Computed values

Within r²SCAN+rVV10, a free-standing HfO2 slab (parent phase: cubic Fm-3m, orientation: (110), cation layers: 8) (with 3 H2O taken up on each face per 36 Å² cell) (remark: not checked against measurements; the film left that phase as it relaxed, and what it became depends on the search; some molecules are loosely bound and turn easily; sensitive to the arrangement of H) is found to have a mean bond length in cation layer 1 (counted from the face with the higher vacuum level) of 2.088 Å, a mean bond length in cation layer 2 (counted from the face with the higher vacuum level) of 2.111 Å, a mean bond length in cation layer 3 (counted from the face with the higher vacuum level) of 2.122 Å, a mean bond length in cation layer 4 (counted from the face with the higher vacuum level) of 2.121 Å, a mean bond length in cation layer 5 (counted from the face with the higher vacuum level) of 2.122 Å and a mean bond length in cation layer 6 (counted from the face with the higher vacuum level) of 2.124 Å.

Within r²SCAN+rVV10, a free-standing (100) film of 6 cation layers cut from polar orthorhombic (Pca21) Hf0.5Zr0.5O2 (polar axis c, Hf and Zr in alternate planes, with 2 NH3 taken up on each face per 26 Å² cell) (remark: not checked against measurements) is found to have a mean bond length in cation layer 1 (counted from the polarization's positive face) of 2.096 Å, a mean bond length in cation layer 2 (counted from the polarization's positive face) of 2.118 Å, a mean bond length in cation layer 3 (counted from the polarization's positive face) of 2.132 Å, a mean bond length in cation layer 4 (counted from the polarization's positive face) of 2.135 Å, a mean bond length in cation layer 5 (counted from the polarization's positive face) of 2.134 Å and a mean bond length in cation layer 6 (counted from the polarization's positive face) of 2.138 Å.

a free-standing ZrO2 slab (parent phase: polar orthorhombic Pca21, orientation: (111), cation layers: 8) (polar axis c, in-plane lattice relaxed, with areas as cut, bare) was studied in r²SCAN+rVV10 (remark: not checked against measurements), where its mean bond length in cation layer 1 (counted from the polarization's positive face) equals 2.112 Å, its mean bond length in cation layer 2 (counted from the polarization's positive face) equals 2.135 Å, its mean bond length in cation layer 3 (counted from the polarization's positive face) equals 2.137 Å, its mean bond length in cation layer 4 (counted from the polarization's positive face) equals 2.135 Å, its mean bond length in cation layer 5 (counted from the polarization's positive face) equals 2.135 Å and its mean bond length in cation layer 6 (counted from the polarization's positive face) equals 2.134 Å.

an isolated slab of 6 cation layers cut parallel to the (-201) plane of β-Ga2O3 (space group C2/m) (indexed on a 12.2 × 3.0 × 5.8 Å cell, 2×1 cell, with 2 H2O taken up on each face per 45 Å² cell) was studied in r²SCAN+rVV10 (remark: not checked against measurements), where its mean bond length in cation layer 1 (counted from the surface, mean of both faces) equals 1.926 Å, its mean bond length in cation layer 2 (counted from the surface, mean of both faces) equals 1.922 Å and its mean bond length in cation layer 3 (counted from the surface, mean of both faces) equals 1.932 Å.